Crystal	Theory	Remark	Valence offset (film less substrate) [eV]	Conduction offset (film less substrate) [eV]
R-3c IrF3(10-14) on Fm-3m SrTe(100), fit 2	r2SCAN+rVV10 with HSE06 band edges	-	-0.353	0.680
Fd-3m ZnAl2O4(111) on R-3 La4Ti3O12(0001)	r2SCAN+rVV10 with HSE06 band edges	-	0.265	1.81
orthorhombic Sb2Se3(100)/tetragonal InGaP2(100) [zincblende (110)] interface	r2SCAN+rVV10 with HSE06 band edges	-	-0.368	-0.808
Ima2 Ba2In2O5(100) on F-43m InP(100)	r2SCAN+rVV10 with HSE06 band edges	-	-1.66	-0.858
orthorhombic TaVO5(100)/tetragonal AlInP2(100) [zincblende (110)] interface	r2SCAN+rVV10 with HSE06 band edges	-	-2.95	-1.64
trigonal CaMg2As2(0001)/rhombohedral ZnGeO3(0001) interface	r2SCAN+rVV10 with HSE06 band edges	-	3.67	1.05
trigonal ZrSe2(0001)/hexagonal Sr3GaN3(0001) interface	r2SCAN+rVV10 with HSE06 band edges	-	0.0696	-0.506
R-3m RbErS2(10-14) on F-43m InP(110)	r2SCAN+rVV10 with HSE06 band edges	4f levels left out	-0.909	0.872
cubic AlAs(110)/tetragonal BaSrTi2O6(100) [perovskite (110)] interface	r2SCAN+rVV10 with HSE06 band edges	-	3.19	1.87
cubic Mg2Sn(111)/tetragonal K2MgH4(001) interface	r2SCAN+rVV10 with HSE06 band edges	-	3.38	-1.18
rhombohedral Al2O3(01-12)/orthorhombic Ca2Si(001) interface	r2SCAN+rVV10 with HSE06 band edges	-	-5.11	2.41
tetragonal InGaSb2(112) [zincblende (110)]/orthorhombic Sc2S3(001) interface	r2SCAN+rVV10 with HSE06 band edges	-	1.44	-0.384
trigonal Pr2O3(0001)/cubic Ge(111) interface	r2SCAN+rVV10 with HSE06 band edges	4f levels left out	-4.03	0.495
R-3 MgTiO3(0001) on Fd-3m Si(111)	r2SCAN+rVV10 with HSE06 band edges	-	-4.10	0.0464
I-4 ZnIn2Se4(100) on Pm-3m BaSnO3(100)	r2SCAN+rVV10 with HSE06 band edges	-	-0.460	-1.23
cubic ZnS(100)/orthorhombic perovskite CaMnO3(010) interface	r2SCAN+rVV10 with HSE06 band edges	-	1.12	2.61
antifluorite Na2Te(110)/tetragonal BaTiO3(210) interface, fit 2	r2SCAN+rVV10 with HSE06 band edges	-	0.823	0.258
rhombohedral KYS2(10-14)/cubic SiGe(110) interface	r2SCAN+rVV10 with HSE06 band edges	-	-1.91	0.333
orthorhombic BaCu2S2(100)/tetragonal LaOCl(001) interface	r2SCAN+rVV10 with HSE06 band edges	-	3.68	0.105
I-42d CuGaS2(110) on F-43m TiNiSn(110)	r2SCAN+rVV10 with HSE06 band edges	-	-0.609	0.979
B2 TlCl(110)/rhombohedral Al2O3(01-12) interface	r2SCAN+rVV10 with HSE06 band edges	-	1.72	-4.21
orthorhombic BaCl2(001)/low-BaSi2O5(100) interface	r2SCAN+rVV10 with HSE06 band edges	-	0.0860	-0.344
cubic Rb2S(110)/B2 TlCl(110) interface	r2SCAN+rVV10 with HSE06 band edges	-	0.445	1.14
tetragonal Cs2HgO2(101)/orthorhombic SrHfO3(010) interface, fit 2	r2SCAN+rVV10 with HSE06 band edges	-	-0.561	-2.90